DFT results

Task: estimate the DFT-r2SCAN result for Cu8Si (I4/mmm).
Answer: crystal density 8.60 g/cm3, ΔE vs. competing phases 16 meV per atom, cohesive energy per atom 4.01 eV/atom and density of states at the Fermi level 0.28 per eV per atom

Q: What does DFT-r2SCAN give for LiZn2Ta2F15 (P3c1)?
A: The crystal density is 5.11 g/cm3, the ΔE vs. competing phases is 38 meV per atom and the cohesive energy per atom is 4.87 eV/atom.

Task: estimate the rev-vdW-DF2 result for CaSnF6 (R-3).
Answer: crystal density 3.52 g/cm3 and ΔE vs. competing phases -88 meV per atom

Q: What does r²SCAN+rVV10 give for Hg4GeS6 (Cc)?
A: The crystal density is 6.82 g/cm3, the ΔE vs. competing phases is 18 meV per atom and the cohesive energy per atom is 2.58 eV/atom.
Experiment gives it a density of 6.9 g/cm³ (low-temperature monoclinic).

Q: What does DFT-r2SCAN give for ScTaN2 (P63/mmc)?
A: The crystal density is 9.83 g/cm3, the ΔE vs. competing phases is -77 meV per atom, the cohesive energy per atom is 7.26 eV/atom and the density of states at the Fermi level is 0.01 per eV per atom.

Q: What does r²SCAN+U give for Sr8MgFe4WO20 (P4/n)?
A: The crystal density is 5.70 g/cm3, the ΔE vs. competing phases is 5 meV per atom and the density of states at the Fermi level is 0.05 per eV per atom.

Task: estimate the DFT-r2SCAN result for Lu3Sc2N4 (R-3m) (treated as non-magnetic).
Answer: crystal density 8.69 g/cm3, cohesive energy per atom 6.32 eV/atom and density of states at the Fermi level 0.316 per eV per atom

Task: estimate the DFT-PBEsol result for La4CuGaAs2F2 (P63/mmc).
Answer: crystal density 6.38 g/cm3, ΔE vs. competing phases 26 meV per atom and density of states at the Fermi level 0.49 per eV per atom

Task: estimate the DFT-r2SCAN result for Cr2CN (P-6m2).
Answer: crystal density 6.72 g/cm3, ΔE vs. competing phases 165 meV per atom, cohesive energy per atom 5.11 eV/atom and density of states at the Fermi level 0.48 per eV per atom

Q: What does DFT-r2SCAN give for TaSi4 (C222)?
A: The crystal density is 6.55 g/cm3, the cohesive energy per atom is 5.26 eV/atom and the density of states at the Fermi level is 0.346 per eV per atom.

Q: What does DFT-r2SCAN give for Ni2RhP (Cmcm)?
A: The crystal density is 9.06 g/cm3, the ΔE vs. competing phases is 50 meV per atom, the cohesive energy per atom is 5.00 eV/atom and the density of states at the Fermi level is 0.65 per eV per atom.

Q: What does DFT-r2SCAN give for Sn2GeO6 (P21/c)?
A: The crystal density is 6.74 g/cm3, the ΔE vs. competing phases is 33 meV per atom and the cohesive energy per atom is 4.87 eV/atom.